Calculated properties

With r2SCAN+D3(BJ), we obtain for trigonal Ca₂Al₂Se₅ in P3̄m1 a cell parameter a of 3.999 Å and a unit-cell parameter c of 16.66 Å.

With DFT (r2SCAN), we obtain for H substituting for O (next to 1 Ti) in orthorhombic Ba₃ZrTi₂O₉ in Amm2 (substitution level 1/18) a cell parameter a of 12.08 Å, a lattice parameter b of 5.823 Å, a unit-cell parameter c of 5.837 Å, an avg. dopant–NN distance of 2.185 Å and a volume change per atom of -0.726 %.

Calculations on Ti substituting for Mn in orthorhombic Mn₂ZrCSi in Cmcm (substitution level 1/12) with DFT-PBEsol yield a cell parameter a of 3.471 Å, a lattice parameter b of 10.42 Å, a unit-cell parameter c of 6.874 Å, an avg. dopant–NN distance of 1.976 Å and a volume change per atom of 1.582 %.

With DFT-PBEsol, we obtain for Cr substituting for Fe in D019 Fe₃Ga in P6₃/mmc (substitution level 1/18) (remark: doubtful) a cell parameter a of 5.087 Å, a unit-cell parameter c of 4.114 Å, an average distance from the dopant site to its 12 nearest neighbors of 2.534 Å and a volume change per atom of -0.203 %.

Calculations on triclinic Ga₃Al₂PAs₄ in P1 with DFT (r2SCAN) yield a cell parameter a of 3.981 Å, a lattice parameter b of 5.627 Å and a unit-cell parameter c of 10.53 Å.

With DFT (r2SCAN), we obtain for Bi substituting for Pb in trigonal Pb₃Zn₃V₂TeO₁₄ in P321 (substitution level 1/6) a cell parameter a of 8.588 Å, a unit-cell parameter c of 5.206 Å, an average distance from the dopant site to its 2 nearest neighbors of 2.295 Å and a volume change per atom of -0.764 %.

With DFT-PBEsol, we obtain for Zn substituting for Ag (site 3 of 4) in monoclinic Au₅Ag₄In₆ in Cm (substitution level 1/12) a cell parameter a of 7.740 Å, a lattice parameter b of 4.464 Å, a unit-cell parameter c of 19.11 Å, an average distance from the dopant site to its 10 nearest neighbors of 2.990 Å and a volume change per atom of -0.444 %.

With DFT (r2SCAN), we obtain for rhombohedral MgCdSTe in R3m a cell parameter a of 4.336 Å and a unit-cell parameter c of 42.72 Å.

Calculations on P substituting for Si (site 3 of 7) in orthorhombic Si₁₃C in Imm2 (P doping level: 3.85%) with DFT (r2SCAN) yield a cell parameter a of 3.757 Å, a lattice parameter b of 26.27 Å, a unit-cell parameter c of 5.214 Å, an avg. dopant–NN distance of 1.872 Å and a volume change per atom of -0.835 %.

Calculations on triclinic Li₆CuB₄O₁₀ in P1 with DFT-PBEsol yield a cell parameter a of 4.811 Å, a lattice parameter b of 6.424 Å and a unit-cell parameter c of 7.156 Å.

Calculations on Cu2Cr3TaS8 in R-3m with DFT (r2SCAN) (remark: not the ground state) yield a cell parameter a of 7.086 Å and a unit-cell parameter c of 16.98 Å.

With DFT (r2SCAN), we obtain for hexagonal FeAl₆Si₂ in P6̄2m a cell parameter a of 6.638 Å, a unit-cell parameter c of 3.571 Å, a density of 3.338 g cm⁻³, a mean distance to the closest neighbouring atom of 2.465 Å and a minimum distance between any two atoms of 2.425 Å.

Calculations on Al substituting for Ga (site 1 of 2) in monoclinic barium gallate in Cc (substitution level 1/8) with hybrid DFT (HSE06) yield a cell parameter a of 7.446 Å, a lattice parameter b of 13.59 Å, a unit-cell parameter c of 5.833 Å, an average distance from the dopant site to its 4 nearest neighbors of 1.776 Å and a volume change per atom of -0.284 %.

With r2SCAN+D3(BJ), we obtain for I substituting for Se in tetradymite-type Bi₂Se₂Te (substitution level 1/14) a cell parameter a of 4.279 Å, a unit-cell parameter c of 30.02 Å, an average distance from the dopant site to its 3 nearest neighbors of 3.222 Å and a volume change per atom of 2.261 %.

With DFT (r2SCAN), we obtain for Sc substituting for Ti in orthorhombic TiSiC₂ in Pmc2₁ (substitution level 1/8) a cell parameter a of 3.262 Å, a lattice parameter b of 5.984 Å, a unit-cell parameter c of 4.692 Å, an average distance from the dopant site to its 5 nearest neighbors of 2.252 Å and a volume change per atom of 0.105 %.

Calculations on Zr substituting for vanadium in monoclinic calcium orthovanadate in C2/m (substitution level 1/8) with DFT (r2SCAN) yield a cell parameter a of 10.08 Å, a lattice parameter b of 5.566 Å, a unit-cell parameter c of 6.774 Å, an average distance from the dopant site to its 4 nearest neighbors of 1.954 Å and a volume change per atom of 3.320 %.

When Mg2VO4 (Fd-3m) is measured, a = 8.36 Å (spinel). Calculations on Mg2VO4 in Fd-3m with DFT (r2SCAN) yield a cell parameter a of 8.327 Å.

With DFT-PBEsol, we obtain for a (101) film of Mg5Zr4 (about 8 Å thick ({103} on the underlying tetragonal axes)) a cell parameter a of 9.896 Å, a lattice parameter b of 10.70 Å, a mean distance to the closest neighbouring atom of 2.949 Å and a z_max − z_min of the atomic positions of 6.026 Å.

Calculations on S substituting for O (site 3 of 4) in monoclinic Be₂La₂O₅ in C2/c (substitution level 1/20) with hybrid DFT (HSE06) yield a cell parameter a of 7.628 Å, a lattice parameter b of 7.348 Å, a unit-cell parameter c of 7.675 Å, an average distance from the dopant site to its 2 nearest neighbors of 2.112 Å and a volume change per atom of 5.250 %.

With DFT (r2SCAN), we obtain for orthorhombic Sc₇Ge₂Te₂ in Imm2 a cell parameter a of 4.006 Å, a lattice parameter b of 13.89 Å, a unit-cell parameter c of 8.883 Å, a density of 4.803 g cm⁻³, a mean distance to the closest neighbouring atom of 2.802 Å and an average distance from Ge to its 9 nearest neighbors of 2.903 Å.

With DFT (r2SCAN), we obtain for orthorhombic Ti₂VSi₂Ge in Cmmm a cell parameter a of 3.549 Å, a lattice parameter b of 4.313 Å, a unit-cell parameter c of 11.21 Å, a density of 5.333 g cm⁻³, a mean distance to the closest neighbouring atom of 2.549 Å and a minimum distance between any two atoms of 2.493 Å.

Calculations on orthorhombic WSSe in Pmma with r2SCAN+D3(BJ) yield a cell parameter a of 12.79 Å, a lattice parameter b of 3.232 Å, a unit-cell parameter c of 5.591 Å, a density of 8.475 g cm⁻³, a mean distance to the closest neighbouring atom of 2.442 Å and a mean layer spacing of 6.395 Å.

With DFT (r2SCAN), we obtain for tetragonal Mg₉La₁₇Y in I4mm a cell parameter a of 12.01 Å and a unit-cell parameter c of 12.40 Å.

In the lab, Ni2Si (orthorhombic, Pnma) shows a density of 7.4 g/cm³ (298 K). With DFT (r2SCAN), we obtain for tetragonal dinickel silicide in P4/nmm a cell parameter a of 3.403 Å, a unit-cell parameter c of 5.820 Å, a density of 7.166 g cm⁻³, a mean distance to the closest neighbouring atom of 2.234 Å and a minimum distance between any two atoms of 2.211 Å.

Calculations on Cd substituting for vanadium in orthorhombic V₂NbMoS₈ in Imm2 (substitution level 1/4) with rVV10 yield a cell parameter a of 3.315 Å, a lattice parameter b of 24.34 Å, a unit-cell parameter c of 5.745 Å, an average distance from the dopant site to its 6 nearest neighbors of 2.615 Å and a volume change per atom of 3.656 %.

Calculations on trigonal In₁₂Ga₄P₄As₁₁Te in P3m1 with DFT (r2SCAN) yield a cell parameter a of 8.492 Å and a unit-cell parameter c of 13.83 Å.

Calculations on S substituting for N (site 3 of 3) in hexagonal Nb₂Mo₃N₅ in P6̄m2 (substitution level 1/20) with DFT (r2SCAN) yield a cell parameter a of 2.923 Å, a unit-cell parameter c of 14.35 Å, an average distance from the dopant site to its 6 nearest neighbors of 2.338 Å and a volume change per atom of 2.189 %.

With DFT (r2SCAN), we obtain for MgCd4Zn3O8 in P3m1 a cell parameter a of 3.394 Å and a unit-cell parameter c of 22.37 Å.

With DFT (r2SCAN), we obtain for N substituting for C in hexagonal Y₂CSe in P6₃/mmc (substitution level 1/8) a cell parameter a of 3.752 Å, a unit-cell parameter c of 13.22 Å, an average distance from the dopant site to its 6 nearest neighbors of 2.544 Å and a volume change per atom of -0.968 %.

With r2SCAN+D3(BJ), we obtain for orthorhombic Ti₂WMoS₈ in Pmm2 a cell parameter a of 3.217 Å, a lattice parameter b of 12.14 Å and a unit-cell parameter c of 5.674 Å.

Calculations on monoclinic SrMgPtGa₂ in C2 with DFT (r2SCAN) yield a cell parameter a of 6.211 Å, a lattice parameter b of 11.06 Å and a unit-cell parameter c of 4.374 Å.

With DFT (r2SCAN), we obtain for ZrMoCr2C2 in P4mm a cell parameter a of 3.160 Å, a unit-cell parameter c of 7.090 Å, a density of 7.393 g cm⁻³, a mean distance to the closest neighbouring atom of 2.011 Å and an average distance from Zr to its 5 nearest neighbors of 2.233 Å.